Calculated properties

compound, system, functional, remark, result
oxygen-deficient Pb-doped rutile TiO2 (2 Ti-site Pb and 2 O vacancies in 8 f.u.), "clamped single-domain crystal at 0 K, lowest-energy atomic arrangement found, optimized at zero stress, space group Cm, referred to ideal rutile axes a ≤ b", LDA, "the same calculation in r2SCAN+rVV10 missed its lab check; the rutile cell is probably only metastable; the rutile cell is partly reconstructed; the cell is polar, so this may be a frozen ferroelectric's response; undoped rutile TiO2 comes out much too soft", smallest principal component of the static permittivity tensor 40.9; second-largest eigenvalue of the total (electronic + ionic) dielectric tensor 59.2; highest principal value of the static permittivity tensor 62.0
the aqueous cleavage of the In-Sb bond of InCl2(H2O)-SbH2 (a cluster model of InSb) by HCl, "3 further explicit waters, etchant at 1 mol/L, its parts already together, an alternative to the lowest path found, a path on which the metal first binds the new group", ωB97M-V/C-PCM//B3LYP-D4, "this method missed its lab check; the metal has fewer neighbors than in many solids, so may react far more easily than its film; the metal may hold too few waters; ωB97M-V's barriers on metals are below measured ones", "ΔG‡(25 °C, largest rise from reactants or any earlier minimum) 105.7 kJ/mol"
amorphous In-Ga-Zn oxide (In:Ga:Zn = 3:2:1), "Ga atom (bonded to 4 O; to 5 O without the defect; 2.53 Å from the defect) at interstitial H (charge +1; as a hydroxyl; nearest metals Zn at 2.4 Å, Ga at 2.5 Å, In at 2.6 Å, In at 2.9 Å and Ga at 3.0 Å)", HSE06 on r2SCAN geometries, such values missed their lab check; a learned potential made the glass, ⁷¹Ga quadrupole coupling constant (C_Q) -15.0 MHz
Al(CH3)3 on Mo(110) with 3.6 preadsorbed CH3 per nm², surface cell area 1.12 nm², optB88-vdW//rev-vdW-DF2, the same calculation in rev-vdW-DF2 missed its lab check on clean surfaces; an adsorbed state may be short-lived, coverage-induced change in adsorption energy from the clean surface (positive if weaker) 0.33 eV